Calculated properties

crystal  space group  case  functional  electron work function [eV]
TlBi2  P6/mmm  (0001) surface  r²SCAN+rVV10  3.60
monoclinic Zr₉Pb₂Sn₂C₆  C2/m  (100) facet  r2SCAN  4.82
tetragonal Nb₂MoGe₂  P4/mbm  (221) facet  r2SCAN  4.37
orthorhombic Nb₆O  Fddd  (012) facet  r2SCAN  3.90